Calculated properties

We ran DFT-PBEsol on NiY2Mg in P4/mmm, #123 and found that its ΔHf is -0.23 eV atom⁻¹.
When RhCoF6 in R-3, #148 is calculated with DFT-r2SCAN, the length of lattice vector a is 4.932 Å, the c-axis lattice parameter is 13.49 Å, the theoretical density is 4.835 g/cc, the average nearest-neighbor distance is 1.943 Å and the shortest interatomic distance is 1.942 Å.
We ran DFT (LDA) on In3ZnSr4 in P4/mmm, #123 (remark: doubtful: it includes the strain energy of another functional's geometry) and found that its ΔHf is -0.41 eV atom⁻¹.
When a neutral vanadium-on-Hf antisite (site 3 of 4) in TaHf4VC6 in P1, #1 (36-atom cell) is calculated with DFT-r2SCAN, the average outward breathing displacement of the defect's nearest neighbours is -0.043 Å and the largest displacement of a host atom is 0.076 Å.
We ran DFT-PBEsol on the point defect Co_Ir⁰ in CoIrTa4 in P4/mcc, #124 (24-atom cell, from the pure elements) and found that its formation energy E_f is 0.26 eV.
When Li7NaO8 in Imm2, #44 is calculated with DFT-r2SCAN, the volume is 10.1 A^3/atom.
We ran DFT-r2SCAN on a thin (110)-oriented layer of CaBa2TeO6 (about 12 Å thick, with Se for the outermost O) and found that its calculated minimum vertical band gap is 1.518 eV.
When the point defect F_i⁰ in SnW2TaS8 in Imm2, #44 (24-atom cell, from the pure elements) is calculated with DFT (LDA) (remark: doubtful: it includes the strain energy of another functional's geometry), the formation energy E_f is -2.41 eV.
When the (100) surface of RhNi in I41/amd (5.4 Å film) is calculated with DFT-PBEsol, the electron work function is 5.07 eV.
When the HfCuNS (11-20) surface in R-3m, #166 (9.0 Å film) is calculated with DFT-r2SCAN, the average nearest-neighbor distance is 2.143 Å, the slab thickness between the outermost nuclei is 8.882 Å and the shortest interatomic distance is 2.036 Å.
When AlIn2Mn3 in P2/m, #10 is calculated with DFT-PBEsol, the net spin moment is 1.30 μB/atom.
We ran DFT-PBEsol on Eu substituting for Ba in 2H-BaNiO3 in P63/mmc (1 in 6) and found that its calculated largest Eg near the Fermi energy is 0.692 eV and its calculated energy separation between the highest filled and lowest empty states is 0.097 eV.
We ran Stillinger-Weber (force field) on the Cd5S2Te3 (100) surface in Imm2, #44 (8.8 Å film) and found that its specific surface energy is 0.66 J/m².
When the In6Au7Sb2 (0001) surface in P-3m1, #164 (18.7 Å film) is calculated with DFT-r2SCAN (remark: doubtful), the DOS near EF (about ±0.2 eV) is 0.390 states/eV per atom.
We ran DFT-r2SCAN on the Al7Cu2Ca3 (100) surface in C2/m, #12 (9.0 Å film) and found that its specific surface energy is 1.05 J/m².
When the ZrHfSbAs (11-20) surface in P-3m1, #164 (3.9 Å film) is calculated with DFT-r2SCAN, the specific surface energy is 1.01 J/m².
When the (100) surface of YRu2GeSi in I4mm (8.3 Å film) is calculated with DFT-PBEsol, the electron work function is 4.47 eV.
When Ga substituting for Fe in LiLa2FeO6 in R-3 (1 in 4) is calculated with N12 (remark: not the ground state; doubtful), the substitution energy E_sub is 1.25 eV.
We ran DFT-r2SCAN on the point defect Vac_Al⁰ in AlHfSr2O6 in Fm-3m, #225 (40-atom cell, from the pure elements) and found that its formation energy E_f is 14.75 eV.
When PdYCa2Sr in P4/mmm, #123 is calculated with DFT-HSE06, the DOS near EF (about ±0.4 eV) is 0.732 states/eV per atom.
We ran DFT-r2SCAN on InGaSe2 in P4/mmm (remark: doubtful) and found that its mixing enthalpy with respect to Fm-3m InSe and Fm-3m GaSe is 12.79 meV atom⁻¹.
We ran DFT-HSE06 on a neutral Te-on-S antisite (site 2 of 2) in Cd6S2SeTe3 in P3m1 (36-atom cell, from the pure elements) and found that its formation energy E_f is 0.18 eV.
We ran PBEsol+D3 on the (100) surface of CdTe in Pmmn (11.5 Å film) and found that its calculated minimum vertical band gap is 1.456 eV. Measurements on bulk CdTe (β, F-43m) find a band gap of 1.44 eV (300 K).
We ran DFT-PBEsol on a (100) film of CoAu2Zn5 (about 8 Å thick (on the ordered crystal's own axes)) and found that its length of lattice vector a is 3.937 Å, its unit-cell edge length b is 14.37 Å, its average nearest-neighbor distance is 2.504 Å and its thickness excluding van der Waals radii is 6.133 Å.
When Au5Ag6Cu in Immm is calculated with vdW-DF2, the calculated E_gap is 0.00 eV.
When TiZr2Ga2 in P4/mbm is calculated with PET-OMat-S (machine-learned potential), the ΔHf is -0.50 eV atom⁻¹.
We ran DFT-r2SCAN on Cu substituting for Ir in IrB in Cmcm (1 in 16) and found that its DOS near EF (about ±0.4 eV) is 0.207 states/eV per atom.
We ran DFT (LDA) on a neutral S vacancy (site 2 of 3) in HgZn4S3Te2 in Cm (30-atom cell, from the pure elements) (remark: doubtful: it includes the strain energy of another functional's geometry) and found that its formation energy E_f is 3.84 eV.
We ran r2SCAN+SOC on the GaRu3Ti2 (110) surface in P4/mmm, #123 (8.6 Å film) and found that its electron work function is 4.60 eV.
We ran DFT-PBEsol on Sn2Rh3IrSc6 in I4mm, #107 and found that its volume is 18.2 A^3/atom.
We ran r2SCAN+D3(BJ)-ATM on the AgPd2Ti2 (100) surface in P4/mbm, #127 (7.4 Å film) and found that its specific surface energy is 2.21 J/m².
We ran DFT-PBEsol on the TcKO3 (001) surface in P21/m, #11 (19.6 Å film) and found that its conduction band minimum below the vacuum level is 2.66 eV.